Calculated properties

Compound; Space group; System; Theory; Remark; Result
orthorhombic CoIrPAs; Pmm2; -; r²SCAN; -; ΔE_f -0.24 eV/atom
Sn2Si5Ge7; Imm2; Imm2 order with 29% unlike pairs; GGA-PBEsol; without LO-TO splitting; highest-frequency Γ mode without LO–TO splitting 389 1/cm
monoclinic La₂YLuO₆; Pm; -3% [001] uniaxial strain; PBE0@PBE; -; theoretical minimum vertical band gap 6.730 eV
orthorhombic GaAlP₂; Pmn2₁; in the GaAlAs₂ lattice; GGA-PBEsol; -; conduction-band effective mass 0.11 m_0